DFT results

According to r²SCAN+rVV10, a freestanding (111)-oriented monoclinic HfO₂ (P21/c) thin film with a thickness of 5 cation layers (with 3 H2O taken up on each face per 49 Å² cell) (remark: not checked against measurements; sensitive to the arrangement of H; the k-mesh can miss a band edge) has a VBM depth below the mean vacuum level of the two faces of 6.70 eV, an E_vac − E_CBM averaged over both faces of 1.97 eV and a computed band-gap energy (counting any surface states) of 4.72 eV. At the one-shot HSE06 on r²SCAN+rVV10 orbitals and geometries level, a freestanding (001)-oriented antipolar Pbca ZrO₂ thin film with a thickness of 6 cation layers (indexed on a 10.1 × 5.3 × 5.1 Å cell, with 2 H2O taken up on each face per 53 Å² cell) (remark: not checked against measurements; sensitive to the arrangement of H; the k-mesh can miss a band edge) shows a VBM depth below the mean vacuum level of the two faces of 7.19 eV, an E_vac − E_CBM averaged over both faces of 1.52 eV and a computed band-gap energy (counting any surface states) of 5.67 eV. At the r²SCAN+rVV10 level, a free-standing (001) film of 6 cation layers cut from polar orthorhombic (Pca21) Hf0.5Zr0.5O2 (polar axis c, Hf and Zr in alternate planes, with 3 H2O taken up on each face and 1 × (H⁺ taken off on the positive face and H⁺ added on the negative face) per 26 Å² cell) (remark: not checked against measurements; some molecules are loosely bound and turn easily; sensitive to the arrangement of H; the k-mesh can miss a band edge) shows an ionization energy I at the face with positive polarization charge of 6.36 eV, an ionization potential of the negatively polarized surface of 5.42 eV, an electron affinity (positive polarization face) of 1.77 eV, an electron affinity E_vac − E_C on the side with negative bound polarization charge of 0.82 eV and a computed band-gap energy (counting any surface states) of 4.60 eV.